{"formula": "arsenopyrite-type FeAsTe", "case": "temperature: 300", "xc": "Boltzmann equation in the hybrid HSE06", "directionally averaged HSE06 κ_L at 300 K [W/(m K)]": 22.3, "smallest principal value of the HSE06 BTE lattice thermal conductivity tensor at 300 K [W/(m K)]": 19.48, "anisotropy factor κ_lat(max)/κ_lat(min) at T = 300 K from the BTE with the HSE06 hybrid functional": 1.28, "phonon ⟨Γ/ω⟩ at 300 K (HSE06, BTE) [%]": 0.30, "wave-like tunneling fraction of κ_L at 300 K from the Boltzmann transport equation with HSE06 [%]": 0.42}
{"formula": "RbLa2CuS4", "sg": "Cmcm", "case": "temperature: 300", "xc": "Boltzmann equation in the hybrid HSE06", "directionally averaged HSE06 κ_L at 300 K [W/(m K)]": 1.68, "smallest principal value of the HSE06 BTE lattice thermal conductivity tensor at 300 K [W/(m K)]": 1.39, "anisotropy factor κ_lat(max)/κ_lat(min) at T = 300 K from the BTE with the HSE06 hybrid functional": 1.55, "phonon ⟨Γ/ω⟩ at 300 K (HSE06, BTE) [%]": 3.75, "wave-like tunneling fraction of κ_L at 300 K from the Boltzmann transport equation with HSE06 [%]": 9.84}